Calculated properties

B$_{2}$NP(100) surface (Pmn2$_{1}$), 4.3 Å film / r2SCAN / electron affinity (EA): 5.00 eV
HfTiSe$_{3}$Te (P3m1), I replacing Te, 1 in 4 / rev-vdW-DF2 / electronic density of states near the Fermi level (within about 0.4 eV): 0.453 states/eV per atom
Ca$_{2}$Pt$_{3}$CuAl$_{4}$ (P$\bar{4}$m2) / r²SCAN+SOC / electronic density of states near the Fermi level (within about 0.4 eV): 0.462 states/eV per atom
TiNi$_{2}$Al$_{5}$(100) surface (I4/mmm), 5.9 Å film / PBEsol / surface energy per unit area: 1.92 J/m^2
Hf$_{2}$PtNiSi$_{2}$(11$\bar{2}$0) surface (R3m), 10.4 Å film / PBEsol / electron affinity (EA): 4.07 eV
Sr$_{2}$CaMg$_{3}$, (110) film, about 9 Å thick (on the ordered crystal's own axes), with Ba for the outermost Ca / HSE06 / calculated E$_{gap}$: 0.00 eV
VIr$_{8}$Ni$_{2}$ (P$\bar{1}$) / PBEsol / electronic density of states near the Fermi level (within about 0.4 eV): 0.983 states/eV per atom
HfZr3N2 (Amm2), (010) surface, 3.8 Å film / LDA / electron work function: 3.15 eV
VPt$_{8}$ (I4/mmm) / r2SCAN / V/N: 15.0 A^3/atom
BaIrGe$_{3}$ (I4mm), As replacing Ge (4-fold site), 1 in 15 / PBEsol / energy of substitution: -0.24 eV
Ca$_{4}$S$_{3}$(11$\bar{2}$0) surface (R$\bar{3}$m), 9.9 Å film / HSEsol / electron work function: 2.36 eV
Ta$_{2}$MoGa$_{2}$(100) surface (P4/mbm), 10.0 Å film / PET-OMAD-S (machine-learned potential) / surface energy per unit area: 2.57 J/m^2